DFT results

DFT-r2SCAN run on MoSi2 in I4/mmm, suspended 0.46 nm diameter [100]-oriented nanowire, 4 atoms per repeat, as Mo2Si2, 300 K, current along the wire (remark: not checked against measurements; magnetic here, unlike the bulk, perhaps spuriously; functionals differ widely on its moments; another spin state competes) finished: conductance in the ballistic limit = 1.78 G₀, G_ballistic/A = 0.825 ×10¹⁵ S/m², ballistic conductance per unit area relative to bulk = 7.62, σ/σ_bulk (same constant τ) = 12.7, percentage of ballistic conductance carried by majority-spin electrons = 28 %
PBEsol + non-self-consistent spin-orbit coupling on rescaled r2SCAN geometries run on Mo3Si in Pm-3n, suspended 0.48 nm diameter [100]-oriented nanowire, 6 atoms per repeat, as Mo4Si2, 300 K, current along the wire (remark: not checked against measurements; gapped, so only thermal carriers conduct and the value is very unsure) finished: conductance in the ballistic limit = 0.0428 G₀, G_ballistic/A = 0.0187 ×10¹⁵ S/m², ballistic conductance per unit area relative to bulk = 0.0232, σ/σ_bulk (same constant τ) = 0.0126